Computed values

DFT (r2SCAN) gives Pca21-phase Hf₀.₅Zr₀.₅O₂ doped with 3.12% Y and 3.12% Sc (cation-site basis) and containing 1.56% compensating O vacancies (O-site basis) (0 GPa, Hf₁₅Zr₁₅YScO₆₃ quasirandom supercell, single configuration) (remark: not checked against measurements) a tr(ε_∞)/3 of 4.81.